SiH4 on the Si-terminated C49-TiSi2(021) surface (a < c < b) by r2SCAN+rVV10//rev-vdW-DF2 (remark: the same calculation in rev-vdW-DF2 missed its lab check) → surface binding energy of the adsorbate, E_b (negative if bound) -0.21 eV
gaseous AsO(OH)2, name: dihydroxooxoarsenic by binary-encounter-Bethe (BEB) theory on Hartree-Fock orbitals with an ωB97M-V threshold (remark: not checked against measurements; its ionization threshold is unsure) → Maxwellian-averaged ionization rate coefficient at an electron temperature of 2 eV 8e-17 m³/s, Maxwellian-averaged ionization rate coefficient at an electron temperature of 3 eV 7.9e-16 m³/s, Maxwellian-averaged ionization rate coefficient at an electron temperature of 5 eV 6.3e-15 m³/s, Maxwellian-averaged ionization rate coefficient at an electron temperature of 10 eV 4e-14 m³/s
Si(100)-(2×1), with one H on each dimer atom, etch step (*Ge)(*Si)(*SiH)SiF + HF(g) + H2O(g) → (*Ge)(*SiH)SiF2 + *SiH + H2O(g) (HF breaking the Si-Si back bond, with H2O as the proton's relay; Ge in place of one of the site's Si neighbours), 1.18 nm² cell by r2SCAN+rVV10 (remark: this method missed its lab check on barriers; a higher saddle may lie on the way; the saddle covers only a later part of the step) → ΔE‡ relative to the adsorbed state 1.16 eV, E_TS − E_separated reactants 0.28 eV
otherwise H-covered Si(001)-2×1 with unrebonded SB steps, reaction CH3* + H* → CH4(g) (recombinative desorption) at two neighbouring atoms of a step's edge (Ge-CH3 and Ge-H), 4.73 nm² cell by r2SCAN+rVV10 (remark: a state with two lone dangling bonds may have a lower, spin-polarized form; its electronic state is in doubt) → ZPE correction to the reaction energy, with separated products as the final state 0.01 eV
diamond-cubic Ge, Ge self-interstitial, net spin moment: 0 μB for charge +2, 1 μB for charge +1 by DD-r2SCAN (remark: one charge is never the lowest (negative U); from an extrapolated curve; such values missed their lab check) → reorganization energy in charge state +1, from the optimized geometry of charge state +2 0.41 eV
isolated Mo adatom on W(110) whose top layer contains Cu at a fraction of 1/4 by transition-state theory on RPBE with r2SCAN+rVV10's prefactor (remark: not checked against measurements; the added element's arrangement is assumed) → hopping rate per path in the easiest direction at 25 °C 4.5e-07 s⁻¹, hopping rate per path in the easiest direction at 100 °C 0.0026 s⁻¹, hopping rate per path in the easiest direction at 250 °C 49 s⁻¹, hopping rate per path in the easiest direction at 400 °C 12000 s⁻¹
2H-MoTe2 (P63/mmc) with As on 2.08% of the Te sites (5.4×10²⁰ cm⁻³), bulk layered crystal, periodic array of neutral dopants, at the undoped r2SCAN+rVV10 lattice, no spin-orbit coupling by LAK on r2SCAN+rVV10 geometries (remark: the same calculation in HSE06 missed its lab check) → optical effective mass along c of the undoped host in the rigid-band approximation at the same hole concentration 1.98 m_0, rigid-band in-plane (⊥ c) optical effective mass of the undoped host at the same hole density 0.984 m_0
a-InGaZnO (In:Ga:Zn = 1:1:2), In atom (bonded to 5 O at 2.08 to 2.21 Å), sample 2, generated by quenching, no defect introduced by HSE06 on r2SCAN geometries (remark: such values missed their lab check, which had only other elements; a learned potential made the glass) → quadrupole coupling constant C_Q of ¹¹⁵In -115 MHz
amorphous In-Ga-Zn oxide (In:Ga:Zn = 4:1:1), O atom (bonded to 3 In; 3.35 Å from the defect) at an O vacancy (charge 0; the missing O was bonded to 3 In and 1 Zn; nearest metals In at 1.7 Å, In at 2.1 Å, Zn at 2.3 Å, In at 2.4 Å and Zn at 3.3 Å) by r²SCAN (remark: not checked against measurements; a learned potential made the glass; it may ionize in a larger cell; with the core hole its sign may differ) → initial-state O 1s core-level binding energy shift relative to the O average in the defect-free film -0.49 eV, initial-state ΔBE(O 1s) vs. the same atom without the defect -0.13 eV
slab model of the tetragonal Hf0.5Zr0.5O2 (110) surface (P42/nmc, free-standing, 8 cation layers), indices based on a 3.6 × 3.6 × 5.2 Å unit cell, alternating Hf/Zr layers, 2 substitution(s) of 2 F for one O per 26 Å² on each side by r2SCAN+rVV10 (remark: not checked against measurements; it may have no barrier to the lower form; only metastable) → effective coordination number (ECoN) of cation layer 7 from the higher-vacuum-level surface 6.6, effective coordination number (ECoN) of cation layer 8 from the higher-vacuum-level surface 6.9
Pd at the Σ13 (510)[001] symmetric tilt grain boundary in bcc Mo, substituting for Mo 2.2 Å from the boundary plane, one solute atom per 0.76 nm² by r²SCAN (remark: this method missed its lab check) → segregation energy relative to a substitutional site in bulk Mo (negative = favorable segregation) -0.74 eV
gas-phase dissociative electron attachment e⁻ + Sn(OtBu)3 → Sn(OtBu)2 + OtBu⁻ by PBE0-D3(BJ)//ωB97X-D3(BJ) (remark: not checked against measurements) → 0 K thermochemical limit for the reaction -0.26 eV
(100) facet of HfF4, ligand transfer F* + Hhfac → hfac* + HF, which hands hfac to a top Hf atom (originally bonded to 6 F), 1.52 nm² surface cell by rev-vdW-DF2//r2SCAN+rVV10 (remark: not checked against measurements) → adsorption energy before reaction (negative if bound) -1.11 eV, reaction energy at infinite separation of both reactants and products -0.45 eV, final-state energy before desorption, relative to the separated reactants -0.84 eV, product desorption energy 0.39 eV
gas-phase reaction FeBr(CO)4⁻ → FeBr(CO)3⁻ + CO by ωB97M-V//ωB97X-D3(BJ) (remark: not checked against measurements; the double hybrid and the other functionals disagree) → ΔE of dissociation at 0 K 0.69 eV
ML GeS (structure type: SnS), biaxial strain of -1%, optimized from a polar starting geometry by r²SCAN (remark: not checked against measurements) → valence band edge E_v relative to the vacuum above the top surface -5.332 eV, conduction band minimum relative to the top vacuum level -3.368 eV
bare W(110) versus amorphous Si3N4 with 4.3 NH2 and 4.3 NH per nm², initial uptake of MoCl5 after the inhibitor benzenethiol (100 Pa; a full layer wherever it stays), precursor at 10 Pa by transition-state theory on optB88-vdW//r2SCAN+rVV10 (no better than guessing on published processes) (remark: r2SCAN+rVV10 missed its lab check on sticking probabilities; first steps on ideal surfaces, not a film's selectivity; one patch of a glass that a learned potential made; the slab has a lower form; this approach missed its lab check on selectivity; uptake on Si3N4 may be too high; uptake on W(110) is rough) → log10 of the ratio of the uptake rate on W(110) to that on Si3N4 at 250 °C -0.2
the gas-phase reaction ZnMe(iBu) → ZnHMe + Me2C=CH2 by CCSD(T)//PBE0-D3(BJ) (remark: not checked against measurements) → enthalpy of activation at 298 K (one step) 175.7 kJ/mol
gas-phase dissociative electron attachment e⁻ + EtPO3H2 → CH3CH2PO2OH⁻ + H, parent molecule: ethylphosphonic acid by PBE0-D3(BJ)//ωB97X-D3(BJ) (remark: not checked against measurements) → 0 K thermochemical limit for the reaction 0.86 eV
isolated neutral Nb–Hg atom pair, positive sign corresponds to δ+ on Hg, lowest electronic state obtained by scalar-relativistic r2SCAN → dipole moment at R = 0.8 Å -5.05 D, dipole moment at R = 0.9 Å -0.30 D, dipole moment at R = 1 Å -0.34 D, dipole moment at R = 1.1 Å -0.63 D, dipole moment at R = 1.2 Å -1.12 D, dipole moment at R = 1.3 Å -1.68 D
organosilicate glass (SiCOH) with one methyl group to each Si (modelled as Si22C22O33H66), reaction Si-CH3 + HCl → Si-Cl + CH4 of one molecule with one Si-CH3 bond, at one 1.84 Å bond picked as typical, with the attacked Si bonded to 3 O and 1 C, and the leaving C to 3 H and 1 Si at angles of 111°, 111° and 111° to the bond by r2SCAN+rVV10 (remark: barely checked against measurements; the glass is a bond-switching model; probably about 0.2 eV too low, to judge by coupled cluster on molecules) → relative TS energy ΔE_TS (w.r.t. the gas-phase reactant and guest-free glass) 1.60 eV, activation energy E_a from the lowest-energy pre-reaction state at the bond 2.09 eV
a free-standing (0001) film of 3 cation layers cut from wurtzite (P63mc) ZnO, 2×2 cell, with 2 × (F⁻ added on the positive face and H⁺ added on the negative face) per 36 Å² cell by r2SCAN+rVV10 (remark: not checked against measurements) → separation of cation layers 1 and 2 (layer 1 at the face with positive polarization charge) 2.600 Å, separation of cation layers 2 and 3 (layer 1 at the face with positive polarization charge) 2.608 Å
5-layer stack of BN in Ab Ba Ac Ba Ab stacking, stacking written from the bottom layer up, anion sites capitalized by rev-vdW-DF2 (remark: not checked against measurements) → lattice constant (fixed at the monolayer value) 2.509 Å, E_b per interface 21.26 meV Å⁻², potential step (top vacuum minus bottom vacuum) 0.0 mV, P_2D (out of plane, positive upward) 0.000 pC/m
oxidative attack of HO2⁻ on the Si–Si bond of the SiH2(OH)–SiH2F cluster model of Si in water, stepwise oxidation mechanism, 3 additional explicit waters, etchant concentration 1 mol/L by r2SCAN-D4/SMD//B3LYP-D4 (remark: this method missed its lab check) → Gibbs free energy of the reactant complex relative to the separated reactants at 25 °C -25.0 kJ/mol, ΔG‡(TS1) relative to separated reactants (Si–O formation + 2 H transfers, 25 °C) -15.7 kJ/mol, G(intermediate) − G(separated reactants) with the bond still intact at 25 °C -40.0 kJ/mol, Gibbs free energy change from the free reactants to the second transition state (Si–O bond forms as the Si–Si and O–O bonds break, with 3 hydrogen transfers) at 25 °C -40.8 kJ/mol, Gibbs energy ΔG of the post-reactive complex relative to the reactants at infinite separation (25 °C) -589.3 kJ/mol
gas-phase reaction Fe(Me-amd)3 + H2O → Fe(OH)(Me-amd)2 + HMe-amd, Me-amd: N,N'-dimethylacetamidinato by ωB97M-V//PBE0-D3(BJ) (remark: not checked against measurements; the saddle lies below the separated products; a ground state's spin is unsure; the barrier from the reactants' complex may be much higher) → ΔH‡ (298 K), one step, relative to separated reactants 7.8 kJ/mol, G_TS − ΣG(separated reactants) at 298 K and 1 bar, one step 61 kJ/mol, G_TS − ΣG(separated reactants) at 500 K and 1 bar, one step 97 kJ/mol, G_TS − ΣG(separated reactants) at 700 K and 1 bar, one step 133 kJ/mol
the aqueous conversion of [RuF(OH)5]²⁻ (octahedral, triplet) to [RuF(OH)5]²⁻ (octahedral, singlet) by PBE0-D3(BJ)/SMD//B3LYP-D4 with no outer waters (remark: not checked against measurements; a species may have a lower form) → ΔG⦵ at 25 °C 75.2 kJ/mol
monoclinic ZrO2 (#14), vacancy on the O sublattice neighboring a C atom occupying an O lattice site, charge -1, spin 1/2, on the O site with 4 Zr at a mean 2.21 Å and the O site with 3 Zr at a mean 2.09 Å, about C1 symmetry, nucleus: Zr with 6 O at 2.10 to 2.30 Å and 1 C at 2.19 Å, 6.19 Å from the atom with the most spin by HSE (remark: not checked against measurements) → e²qQ/h (⁹¹Zr) -30.3 MHz, quadrupole asymmetry parameter 0.84
beta-Si3N4, O interstitial by DD-RSH-CAM (remark: a lower state may be missing; this method missed its lab check on levels) → zero-phonon energy for hole capture at a centre of charge -2 3.47 eV, Franck-Condon shift d_FC for capture of a hole by a center of charge -2 1.65 eV, mean energy of the phonons coupled to hole capture by a centre of charge -2 70 meV, lower limit on the Huang–Rhys factor for hole capture by a center of charge -2 23.5, crossing-point barrier for nonradiative multiphonon hole capture by the center in charge state -2 0.51 eV, peak emission energy E_em for hole capture at charge -2 (if radiative) 1.83 eV
amorphous SiO2, reaction Si-O + H2O → Si-OH + H-O of one molecule with one Si-O bond, at one 1.63 Å bond picked as typical, with the attacked Si bonded to 4 O, and the leaving O to 2 Si at an angle of 126° to the bond by rev-vdW-DF2 on r2SCAN+rVV10 geometries (remark: not checked against measurements; a learned potential made the glass) → energy of the molecular precursor state relative to the gas-phase molecule plus the empty glass -0.39 eV
gas-phase dissociative ionization e⁻ + BH3(py) → BH3 + pyridine⁺ + 2 e⁻, py: pyridine by r2SCAN-D4//ωB97X-D3(BJ) (remark: not checked against measurements) → 0 K thermochemical limit for the reaction 10.30 eV
interstitial H in amorphous InGaZnO4 (cooling rate of 270 × 10¹² K/s), averaged across sites by r²SCAN (remark: a learned potential made the glass; not checked against measurements; some of its traps are shallow in r2SCAN, and may ionise in a larger cell) → energy of a hydroxyl group with two neighbouring trapped electrons, referenced to the hydride (net charge -1) -0.40 eV
CH3C(O)NCH2 on Ru(10-15) by RPBE//rev-vdW-DF2 (remark: the same calculation in rev-vdW-DF2 missed its lab check) → surface binding energy of the adsorbate, E_b (negative if bound) -2.11 eV, reaction energy of formation from gaseous CH4, NH3, H2O and H2 3.24 eV
gas-phase dissociation SiMe2(OSiH3) → SiMe2 + SiH3O by CCSD(T)//ωB97X-D3(BJ) (remark: not checked against measurements) → bond dissociation energy at 0 K 4.59 eV